1. LaSb₃O₉ in Cmcm, Ni dopant on a Sb site (Ni_Sb), 8f site, fractional coordinates 0, 0.38, 0.59: HSE06 hybrid DFT charge-state transition level (0/−) referenced to the VBM 1.12 eV, charge-state transition level (0/−) under the CBM 2.39 eV, charge-state transition level (−/2−) referenced to the VBM 1.95 eV, charge-state transition level (−/2−) under the CBM 1.56 eV, charge-state transition level (2−/3−) referenced to the VBM 2.79 eV, charge-state transition level (2−/3−) under the CBM 0.72 eV
2. Sr-Pd-In compound SrPdIn₂ in Cmcm, (0 0 1) face, In termination above SrPd: r2SCAN meta-GGA specific surface energy 1.00 J/m^2
3. AgLaBaTe₂S in Cmcm, (1 3 0) face, Ag termination above S, from the bulk band edges: HSE06 hybrid DFT electron affinity (EA) 3.13 eV
4. Sc₂W₃O₁₂ (scandium tungstate) in Pbcn, neutral O vacancy defect (Vac_O), Wyckoff 8d, x = 0.03, y = 0.32, z = 0.42, oxygen-rich growth: r2SCAN meta-GGA defect formation energy 5.50 eV
5. B-tantala in C2/c, interstitial Ti atom (Tiᵢ): r2SCAN with HSE06 band edges charge-state transition level (4+/3+) referenced to the VBM 3.43 eV, charge-state transition level (4+/3+) under the CBM 1.26 eV, charge-state transition level (3+/2+) referenced to the VBM 3.76 eV, charge-state transition level (3+/2+) under the CBM 0.94 eV, charge-state transition level (2+/+) referenced to the VBM 3.98 eV, charge-state transition level (2+/+) under the CBM 0.71 eV
6. zirconium iron silicide (Zr₄Fe₄Si₇) in I4/mmm, (1 0 0) face, Si termination above 2 Zr and, on the other side, Zr₂Si₆ termination above Si: r2SCAN meta-GGA γ_avg 2.13 J/m^2, mean tensile surface stress τ (in-plane average) 1.2 N/m
7. monoclinic hafnia in P2₁/c, Ba–Mg complex (Ba_Hf–Mg_Hf): HSE06 hybrid DFT metastable charge-state transition level (3−/4−) referenced to the VBM 2.64 eV, metastable charge-state transition level (3−/4−) under the CBM 3.05 eV
8. Cd0.367Mg0.633CN2 in R-3m, random alloy: r2SCAN meta-GGA mean first-shell distance R for Cd–N pairs 2.36 Å, mean first-shell distance R for Mg–N pairs 2.21 Å